Crystal, Space group, Theory, Result
K2Ru(SO4)2·6H2O, P21/c, r2SCAN, magnitude of e²qQ/h at the Ru site 37.0 MHz; highest pure quadrupole resonance frequency of ruthenium 10.7 MHz; main component Vzz of the EFG tensor at S -0.65 ×10²¹ V/m²; sulfur electric field gradient (EFG) asymmetry parameter 0.58; magnitude of e²qQ/h at the S site 1.08 MHz; highest pure quadrupole resonance frequency of sulfur 0.571 MHz
KLi6TaO6, R-3m, r2SCAN, magnitude of e²qQ/h at the Li site 0.223 MHz; highest pure quadrupole resonance frequency of lithium 0.113 MHz; main component Vzz of the EFG tensor at Ta 13.4 ×10²¹ V/m²; tantalum electric field gradient (EFG) asymmetry parameter 0.00; magnitude of e²qQ/h at the Ta site 1026 MHz; highest pure quadrupole resonance frequency of tantalum 220 MHz
Ti2RuIr, P4/mmm, r2SCAN, magnitude of e²qQ/h at the Ru site 23.4 MHz; highest pure quadrupole resonance frequency of ruthenium 7.01 MHz
Sr3SbBO3, "P63/mmc, No. 194", r2SCAN, magnitude of e²qQ/h at the B site 2.70 MHz; highest pure quadrupole resonance frequency of boron 1.35 MHz; main component Vzz of the EFG tensor at O -4.83 ×10²¹ V/m²; oxygen electric field gradient (EFG) asymmetry parameter 0.78; magnitude of e²qQ/h at the O site 2.99 MHz; highest pure quadrupole resonance frequency of oxygen 0.820 MHz
CeGdAl2O6, "Imm2, No. 44", r2SCAN+U, magnitude of e²qQ/h at the Al site 0.556 MHz; highest pure quadrupole resonance frequency of aluminum 0.166 MHz
Rb3(AsF6)Cl2, C2/m, r2SCAN, magnitude of e²qQ/h at the Cl site 3.70 MHz; highest pure quadrupole resonance frequency of chlorine 1.86 MHz
HoAlGe, "Cmcm, No. 63", r2SCAN, magnitude of e²qQ/h at the Ge site 29.6 MHz; highest pure quadrupole resonance frequency of germanium 4.86 MHz
CsRb2SbI6, "R3, No. 146", r2SCAN+rVV10, magnitude of e²qQ/h at the Sb site 3.34 MHz; highest pure quadrupole resonance frequency of antimony 1.00 MHz
Sc6Ni13Ga4, "Im-3m, No. 229", r2SCAN, magnitude of e²qQ/h at the Ga site 42.8 MHz; highest pure quadrupole resonance frequency of gallium 21.4 MHz
SrNiCr2O8, "R-3, No. 148", r2SCAN+U, magnitude of e²qQ/h at the Ni site 0.270 MHz; highest pure quadrupole resonance frequency of nickel 0.135 MHz; main component Vzz of the EFG tensor at Cr 2.67 ×10²¹ V/m²; chromium electric field gradient (EFG) asymmetry parameter 0.00; magnitude of e²qQ/h at the Cr site 9.69 MHz; highest pure quadrupole resonance frequency of chromium 4.85 MHz
La3Co4Sn4, "I-43m, No. 217", r2SCAN, magnitude of e²qQ/h at the Co site 24.6 MHz; highest pure quadrupole resonance frequency of cobalt 4.75 MHz; main component Vzz of the EFG tensor at Sn -11.3 ×10²¹ V/m²; tin electric field gradient (EFG) asymmetry parameter 0.06
BaCu4TiO(PO4)4, "P4/nmm, No. 129", r2SCAN+U, magnitude of e²qQ/h at the Cu site 69.7 MHz; highest pure quadrupole resonance frequency of copper 34.8 MHz; main component Vzz of the EFG tensor at Ti 0.44 ×10²¹ V/m²; titanium electric field gradient (EFG) asymmetry parameter 0.00; magnitude of e²qQ/h at the Ti site 2.65 MHz; highest pure quadrupole resonance frequency of titanium 0.569 MHz
Sc8CuIn3, "P63mc, No. 186", r2SCAN, magnitude of e²qQ/h at the In site 72.3 MHz; highest pure quadrupole resonance frequency of indium 11.2 MHz
Ca2InSn2, P4/mbm, r2SCAN, magnitude of e²qQ/h at the In site 49.3 MHz; highest pure quadrupole resonance frequency of indium 8.21 MHz; main component Vzz of the EFG tensor at Sn -23.8 ×10²¹ V/m²; tin electric field gradient (EFG) asymmetry parameter 0.10
La2Pd4GeSi3, "P-4m2, No. 115", r2SCAN, magnitude of e²qQ/h at the Ge site 51.7 MHz; highest pure quadrupole resonance frequency of germanium 8.62 MHz
Gd2Mo2O7, "I41/a, No. 88", r2SCAN+U, magnitude of e²qQ/h at the Mo site 6.06 MHz; highest pure quadrupole resonance frequency of molybdenum 1.71 MHz
C14H13BClF2N3O, "P-1, No. 2", r2SCAN+rVV10, magnitude of e²qQ/h at the O site 8.66 MHz; highest pure quadrupole resonance frequency of oxygen 2.54 MHz; main component Vzz of the EFG tensor at Cl 34.5 ×10²¹ V/m²; chlorine electric field gradient (EFG) asymmetry parameter 0.15; magnitude of e²qQ/h at the Cl site 68.1 MHz; highest pure quadrupole resonance frequency of chlorine 34.2 MHz
Cs2Li2NpS4, C2/m, r2SCAN+rVV10, magnitude of e²qQ/h at the Li site 0.054 MHz; highest pure quadrupole resonance frequency of lithium 0.031 MHz
Co2GaGe, "P4/mmm, No. 123", r2SCAN, magnitude of e²qQ/h at the Ga site 5.69 MHz; highest pure quadrupole resonance frequency of gallium 2.85 MHz; main component Vzz of the EFG tensor at Ge -1.44 ×10²¹ V/m²; germanium electric field gradient (EFG) asymmetry parameter 0.00; magnitude of e²qQ/h at the Ge site 6.82 MHz; highest pure quadrupole resonance frequency of germanium 1.14 MHz
HfZrNb2Ge2, I4mm, r2SCAN, magnitude of e²qQ/h at the Zr site 24.3 MHz; highest pure quadrupole resonance frequency of zirconium 7.30 MHz; main component Vzz of the EFG tensor at Nb 2.19 ×10²¹ V/m²; niobium electric field gradient (EFG) asymmetry parameter 0.01; magnitude of e²qQ/h at the Nb site 17.0 MHz; highest pure quadrupole resonance frequency of niobium 2.83 MHz
Ba2Mg4In3Ga, "P-4m2, No. 115", r2SCAN, magnitude of e²qQ/h at the Ga site 25.2 MHz; highest pure quadrupole resonance frequency of gallium 12.6 MHz
Ti8NbMo2, "C2/m, No. 12", r2SCAN, magnitude of e²qQ/h at the Mo site 2.57 MHz; highest pure quadrupole resonance frequency of molybdenum 0.680 MHz
V10Ga6N, "P-31m, No. 162", r2SCAN, magnitude of e²qQ/h at the N site 0.069 MHz; highest pure quadrupole resonance frequency of nitrogen 0.052 MHz
CaZn2(O2)(PO4)2, "C2/c, No. 15", r2SCAN, magnitude of e²qQ/h at the Zn site 9.77 MHz; highest pure quadrupole resonance frequency of zinc 2.76 MHz; main component Vzz of the EFG tensor at P -2.11 ×10²¹ V/m²; phosphorus electric field gradient (EFG) asymmetry parameter 0.93
Sc5Ga2Sb2, "Cmce, No. 64", r2SCAN, magnitude of e²qQ/h at the Sb site 23.3 MHz; highest pure quadrupole resonance frequency of antimony 6.22 MHz
GdNiZn, "P-62m, No. 189", r2SCAN, magnitude of e²qQ/h at the Zn site 5.14 MHz; highest pure quadrupole resonance frequency of zinc 1.38 MHz
Ba2Mg3Zn2, C2/m, r2SCAN, magnitude of e²qQ/h at the Zn site 6.61 MHz; highest pure quadrupole resonance frequency of zinc 1.94 MHz
BaMn2Ti2O7, "Imm2, No. 44", r2SCAN+U, magnitude of e²qQ/h at the Mn site 23.5 MHz; highest pure quadrupole resonance frequency of manganese 6.57 MHz; main component Vzz of the EFG tensor at Ti 3.42 ×10²¹ V/m²; titanium electric field gradient (EFG) asymmetry parameter 0.05; magnitude of e²qQ/h at the Ti site 20.4 MHz; highest pure quadrupole resonance frequency of titanium 4.37 MHz
YMgNi2Ge2, "P-3m1, No. 164", r2SCAN, magnitude of e²qQ/h at the Ge site 30.8 MHz; highest pure quadrupole resonance frequency of germanium 5.13 MHz
Sc8ZnGa2, "C2/m, No. 12", r2SCAN, magnitude of e²qQ/h at the Ga site 13.3 MHz; highest pure quadrupole resonance frequency of gallium 7.44 MHz
La2Au4Ga3Bi, "P-4m2, No. 115", r2SCAN, magnitude of e²qQ/h at the Bi site 246 MHz; highest pure quadrupole resonance frequency of bismuth 41.0 MHz
Sr3Cu2Sc2O5S2, "I4/mmm, No. 139", r2SCAN, magnitude of e²qQ/h at the Sc site 37.1 MHz; highest pure quadrupole resonance frequency of scandium 7.94 MHz; main component Vzz of the EFG tensor at S -0.61 ×10²¹ V/m²; sulfur electric field gradient (EFG) asymmetry parameter 0.00; magnitude of e²qQ/h at the S site 1.03 MHz; highest pure quadrupole resonance frequency of sulfur 0.514 MHz